DFT results

NiAg11Sn3Sb (Pm), -3% biaxial strain in the (100) plane, other dimensions held
functional: r2SCAN meta-GGA
avg. NN distance r_NN: 2.802 angstrom
shortest bond length from Sb to its first coordination sphere: 2.658 angstrom
longest Sb–neighbour distance in the first coordination sphere: 3.168 angstrom

NaLi3C2O6 (C2/m), at 12 GPa
functional: PBE+D3
hole eff. mass (directional harmonic avg.): 1.913 m0

ordered In0.75Al0.25As (R3m), -0.75% biaxial strain in the (0001) plane
functional: DFT (PBE)
cell volume per atom: 28 Å3/atom

GeSi5N8 (R-3m), +2.4% biaxial strain in the (0001) plane
functional: SevenNet-0+D3(BJ) (machine-learned potential)
ΔE vs. the undeformed cell: 23.26 meV/atom
average in-plane stress (σ_xx + σ_yy)/2 (tensile > 0): 16.97 GPa